Calculated properties

According to DFT-r2SCAN, Cs2RbFeF6(110) [#225] (9.7 Å thick layer) has an electron affinity of 3.51 eV. At the DFT-PBEsol level, Sc2InAlN4(110) [#123] (11.1 Å thick layer) shows an electron affinity of 3.45 eV. At the vdW-DF-C09 level, a two-dimensional (2D) nanosheet of ordered InSe0.5S0.5 shows an electron affinity of 4.49 eV. At the DFT-HSE06 level, Tl2CdGeS4(001) [#121] (13.0 Å thick layer) shows an electron affinity of 5.52 eV. According to DFT-r2SCAN, the (11-20) surface of SnGe3Se3Te [R3m] (10.1 Å film) has an electron affinity of 4.08 eV. According to mBEEF, In5P2As2Sb(010) [#8] (8.6 Å thick layer) has an electron affinity of 4.05 eV. At the DFT-HSE06 level, perovskite InCrO3(001) (7.7 Å thick layer) (remark: not the ground state) shows an electron affinity of 3.97 eV. According to DFT (LDA), ordered In0.75Al0.25As(11-20) [#156] (6.3 Å thick layer) has an electron affinity of 4.39 eV. According to HSEsol, cadmium monosulfide(11-20) [#160] (4.1 Å thick layer) has an electron affinity of 3.54 eV. When CdS (P63mc) is measured, the electron affinity is 4.5 eV (n-type). According to DFT-PBEsol, Sc2InN3(001) [#63] (6.8 Å thick layer) has an electron affinity of 2.66 eV. According to DFT-PBEsol, the (100) surface of YCuOSe [P4/nmm] (5.8 Å film) has an electron affinity of 2.90 eV. According to TASK, the (010) surface of HgZnS2 [Pmc21] (13.8 Å film) has an electron affinity of 3.92 eV.